We ran DFT-LDA on a substitutional chlorine impurity at the oxygen site (ClO) in rutile titanium(IV) oxide (sublattice concentration 1/16) (remark: doubtful) and found that its total spin magnetic moment of the cell is 0.486 μB and its largest single-site spin moment (m_max) is 0.162 μB.
We ran GGA-PBEsol on a neutral hafnium-on-titanium antisite (Hf(Ti)) (site 2 of 2) in HfTi2VO8 (space group #6) (periodic cell with 24 atoms) and found that its total spin magnetic moment of the cell is 2 μB and its largest single-site spin moment (m_max) is 0.766 μB.
We ran RPBE on a neutral missing nitrogen atom (VN) in nitratine (nitrate of soda) (space group #167) (periodic cell with 30 atoms) and found that its total spin magnetic moment of the cell is 1 μB and its largest single-site spin moment (m_max) is 0.369 μB.
When a substitutional oxygen impurity at the nitrogen site (ON) (site 2 of 2) in beta-trisilicon tetranitride (sublattice concentration 1/16) is calculated with PBEsol+D3(BJ) (remark: doubtful), the total spin magnetic moment of the cell is 0.097 μB and the largest single-site spin moment (m_max) is 0.005 μB.